First-principles data

An O atom (bonded to 3 Ga at 1.80 to 2.08 Å) in amorphous In-Ga-Zn-O (In:Ga:Zn = 1:4:1) (sample 7, generated by quenching, no defect introduced) was studied in r2SCAN (remark: such values missed their lab check; a learned potential made the glass), where its ¹⁷O quadrupolar coupling constant C_Q equals 4.48 MHz and its EFG tensor asymmetry equals 0.37.
Within LAK on r2SCAN geometries, an O atom (bonded to 2 In and 1 Ga; 2.63 Å from the defect) at an O vacancy holding one H (charge +1; as H on metal; the missing O was bonded to 3 In and 1 Zn; nearest metals In at 2.0 Å, Zn at 2.3 Å, In at 2.4 Å, In at 2.5 Å and Zn at 2.8 Å) in amorphous In-Ga-Zn-O (In:Ga:Zn = 2:1:3) (remark: such values missed their lab check; a learned potential made the glass) is found to have a ¹⁷O quadrupolar coupling constant C_Q of 4.17 MHz.
An O atom (bonded to 2 In and 1 Ga; 3.31 Å from the defect) at an O vacancy holding one H (charge -1; as H on metal; the missing O was bonded to 2 In and 1 Ga; nearest metals In at 1.9 Å, In at 1.9 Å, Ga at 1.9 Å, In at 3.3 Å and Ga at 3.5 Å) in non-crystalline In-Ga oxide of metal composition In:Ga = 1:2 was studied in r2SCAN (remark: such values missed their lab check; a learned potential made the glass; metals trap two of the electrons, and in HSE06 such forms are almost never as stable as charge +1), where its ¹⁷O quadrupolar coupling constant C_Q equals 5.91 MHz and its EFG tensor asymmetry equals 0.40.
Within LAK on r2SCAN geometries, an O atom (bonded to 1 Ga and 2 Zn; 3.26 Å from the defect) at an O vacancy holding two H (charge 0; as two H on metals; the missing O was bonded to 4 Zn; nearest metals Zn at 1.8 Å, Zn at 2.1 Å, Zn at 2.4 Å, Zn at 2.8 Å and Ga at 3.4 Å) in amorphous In-Ga-Zn oxide (In:Ga:Zn = 1:3:6) (remark: such values missed their lab check; a learned potential made the glass) is found to have a ¹⁷O quadrupolar coupling constant C_Q of 4.71 MHz.
An O atom (bonded to 4 Zn; 3.15 Å from the defect) at an O vacancy (charge 0; the missing O was bonded to 1 In and 3 Zn; nearest metals Zn at 1.7 Å, In at 2.4 Å, Zn at 2.4 Å, Zn at 2.7 Å and Zn at 3.0 Å) in non-crystalline In-Zn oxide of metal composition In:Zn = 1:2 was studied in HSE06 on r2SCAN geometries (remark: such values missed their lab check; a learned potential made the glass), where its ¹⁷O quadrupolar coupling constant C_Q equals 1.71 MHz.
Within HSE06 on r2SCAN geometries, an O atom (bonded to 3 Ga; 1.94 Å from the defect) at interstitial H (charge +1; as a hydroxyl; nearest metals Ga at 2.5 Å, Ga at 2.5 Å, Ga at 2.8 Å, Ga at 2.9 Å and Ga at 3.2 Å) in amorphous Ga2O3 (remark: such values missed their lab check; a learned potential made the glass; includes a lasting rearrangement of the glass) is found to have a ¹⁷O quadrupolar coupling constant C_Q of 4.71 MHz.
An O atom (bonded to 1 In, 1 Ga and 2 Zn; 2.54 Å from the defect) at an O vacancy (charge +2; the missing O was bonded to 1 In, 1 Ga and 2 Zn; nearest metals Zn at 1.9 Å, Ga at 2.2 Å, In at 2.6 Å, Zn at 2.7 Å and Zn at 3.0 Å) in amorphous InGaZnO4 of low density (4.75 g/cm³) was studied in r2SCAN (remark: such values missed their lab check; a learned potential made the glass; includes a lasting rearrangement of the glass; the sign means little, as η is near 1), where its ¹⁷O quadrupolar coupling constant C_Q equals -1.04 MHz and its EFG tensor asymmetry equals 0.90.
Within LAK on r2SCAN geometries, an O atom (bonded to 3 In; 3.37 Å from the defect) at interstitial H (charge -1; as a hydroxyl; nearest metals In at 2.4 Å, In at 2.7 Å, In at 2.8 Å, Ga at 2.9 Å and In at 3.4 Å) in amorphous In-Ga-Zn-O (In:Ga:Zn = 10:1:1) (remark: such values missed their lab check; a learned potential made the glass; the structure isn't a minimum in HSE06; it may ionize in a larger cell; metals trap two of the electrons, and in HSE06 such forms are almost never as stable as charge +1; includes a lasting rearrangement of the glass; the sign means little, as η is near 1) is found to have a ¹⁷O quadrupolar coupling constant C_Q of -3.00 MHz.
An O atom (bonded to 2 Ga and 1 Zn; 3.00 Å from the defect) at an O vacancy holding one H (charge +1; as H on metal; the missing O was bonded to 3 Ga; nearest metals Ga at 1.8 Å, Ga at 2.1 Å, Ga at 2.9 Å, Ga at 3.1 Å and Ga at 3.7 Å) in non-crystalline Ga-Zn oxide of metal composition Ga:Zn = 5:1 was studied in LAK on r2SCAN geometries (remark: such values missed their lab check; a learned potential made the glass; includes a lasting rearrangement of the glass), where its ¹⁷O quadrupolar coupling constant C_Q equals 5.36 MHz.
An O atom (neighbours Zn at 1.97 Å (which has 4 O), Zn at 1.98 Å (4 O), Zn at 1.99 Å (4 O), In at 2.10 Å (5 O); 3.58 Å from the defect) at an O vacancy (charge +2; the missing O was bonded to 1 In and 2 Zn; nearest metals In at 2.1 Å, Zn at 2.3 Å, Zn at 2.4 Å, Zn at 3.1 Å and Zn at 3.1 Å) in non-crystalline In-Zn oxide of metal composition In:Zn = 1:5 was studied in LAK on r2SCAN geometries (remark: such values missed their lab check; a learned potential made the glass), where its ¹⁷O quadrupolar coupling constant C_Q equals 2.00 MHz and its EFG tensor asymmetry equals 0.70.
Within r2SCAN, an O atom (bonded to 2 Ga and 1 Zn; 2.92 Å from the defect) at interstitial H (charge -1; as H on metal; nearest metals Ga at 1.6 Å, Zn at 2.1 Å, Ga at 2.9 Å, Zn at 3.0 Å and Zn at 3.3 Å) in non-crystalline Ga-Zn oxide of metal composition Ga:Zn = 1:1 (remark: such values missed their lab check; a learned potential made the glass; usually not the lowest form at this charge; the sign means little, as η is near 1) is found to have a ¹⁷O quadrupolar coupling constant C_Q of -4.94 MHz and an EFG tensor asymmetry of 0.94.
An O atom (bonded to 4 Zn; 2.83 Å from the defect) at an O vacancy holding one H (charge -1; as H on metal; the missing O was bonded to 1 Ga and 3 Zn; nearest metals Zn at 1.8 Å, Zn at 1.9 Å, Ga at 2.3 Å, Zn at 2.4 Å and Zn at 3.3 Å) in non-crystalline Ga-Zn oxide of metal composition Ga:Zn = 1:2 was studied in r2SCAN (remark: such values missed their lab check; a learned potential made the glass; metals trap two of the electrons, and in HSE06 such forms are almost never as stable as charge +1; includes a lasting rearrangement of the glass), where its ¹⁷O quadrupolar coupling constant C_Q equals -1.61 MHz and its EFG tensor asymmetry equals 0.27.